Calculated properties

- PdTaNbSe6, sheet: DFT-PBE average DOS within approximately ±0.2 eV of the Fermi level 0.185 states/eV per atom